According to r2SCAN+rVV10, AgRb₂S₄Ta (Fddd) has a mass per unit volume of 4.21 g/cm3, a formation energy ΔE_cp relative to the most competing phases of -26 meV atom⁻¹ and an atomization energy per atom of 4.39 eV per atom.

At the r2SCAN+rVV10 level, Br₃CdK (R-3) shows a mass per unit volume of 3.95 g/cm3, a formation energy ΔE_cp relative to the most competing phases of 52 meV atom⁻¹ and an atomization energy per atom of 2.73 eV per atom.

According to r2SCAN+D3, PSF3 (P21/c) has a mass per unit volume of 2.21 g/cm3.

According to DFT (PBE), B₃IrNb₃ (Cmcm) has a mass per unit volume of 9.97 g/cm3, a formation energy ΔE_cp relative to the most competing phases of 36 meV atom⁻¹, an atomization energy per atom of 7.45 eV per atom and a density of states at the Fermi level of 0.31 per eV per atom.

At the r2SCAN+rVV10 level, F₆TlW (R-3) shows a mass per unit volume of 6.84 g/cm3, a formation energy ΔE_cp relative to the most competing phases of 1 meV atom⁻¹ and an atomization energy per atom of 4.66 eV per atom.

At the DFT (r2SCAN) level, CeRuSi (P4/nmm) shows a mass per unit volume of 7.31 g/cm3, a formation energy ΔE_cp relative to the most competing phases of 9 meV atom⁻¹, an atomization energy per atom of 5.81 eV per atom and a density of states at the Fermi level of 1.00 per eV per atom.

According to DFT (r2SCAN), Fe₄O₁₂Sr₃ (R3m) has a mass per unit volume of 4.87 g/cm3 and an atomization energy per atom of 5.03 eV per atom.

According to DFT (r2SCAN), Cl₃Mg₃P (Pm-3m) has a mass per unit volume of 2.46 g/cm3, a formation energy ΔE_cp relative to the most competing phases of 55 meV atom⁻¹ and an atomization energy per atom of 3.40 eV per atom.

At the r2SCAN+rVV10 level, tin dichloride (R-3) shows a mass per unit volume of 3.35 g/cm3, a formation energy ΔE_cp relative to the most competing phases of 67 meV atom⁻¹ and an atomization energy per atom of 3.18 eV per atom. Experimentally, SnCl2 (Pnma) has a density of 3.95 g/cm³ (given as specific gravity) and a cohesive energy of 870.6 kJ/mol (enthalpy of atomisation at 298.15 K).

At the DFT (r2SCAN) level, H₄LiNi₃ (Pm-3m) shows a mass per unit volume of 6.29 g/cm3, a formation energy ΔE_cp relative to the most competing phases of 44 meV atom⁻¹, an atomization energy per atom of 3.25 eV per atom and a density of states at the Fermi level of 0.37 per eV per atom.

According to DFT (r2SCAN), titanium (P6/mmm) has a mass per unit volume of 4.67 g/cm3, a formation energy ΔE_cp relative to the most competing phases of 0 meV atom⁻¹, an atomization energy per atom of 4.68 eV per atom and a density of states at the Fermi level of 0.74 per eV per atom. Measurements on Ti (P63/mmc) find a cohesive energy of 4.86 eV per atom (0 K). Measurements on Ti (hex, P63/mmc) find a density of 4.51 g/cm³.

At the DFT (r2SCAN) level, ullmannite-type BiIrS shows a mass per unit volume of 12.16 g/cm3, a formation energy ΔE_cp relative to the most competing phases of -36 meV atom⁻¹ and an atomization energy per atom of 4.46 eV per atom. Experimentally, BiIrS (P213) has a density of 12.41 g/cm³ (pyrite type, 298 K, ordered, X-ray density).

At the DFT (r2SCAN) level, BaH₆Pt (R-3m) shows a mass per unit volume of 5.79 g/cm3, a formation energy ΔE_cp relative to the most competing phases of 75 meV atom⁻¹ and an atomization energy per atom of 3.19 eV per atom.

At the r2SCAN+rVV10 level, NaP₃Ru (P2₁3) shows a mass per unit volume of 4.00 g/cm3, a formation energy ΔE_cp relative to the most competing phases of 193 meV atom⁻¹ and an atomization energy per atom of 4.12 eV per atom.

According to DFT (r2SCAN), ScCo (Pm-3m) has a mass per unit volume of 5.58 g/cm3, a formation energy ΔE_cp relative to the most competing phases of -77 meV atom⁻¹, an atomization energy per atom of 4.67 eV per atom and a density of states at the Fermi level of 0.28 per eV per atom.

According to DFT (r2SCAN), NbNi₂Zr (Pmma) has a mass per unit volume of 8.09 g/cm3, a formation energy ΔE_cp relative to the most competing phases of 82 meV atom⁻¹, an atomization energy per atom of 5.62 eV per atom and a density of states at the Fermi level of 0.69 per eV per atom.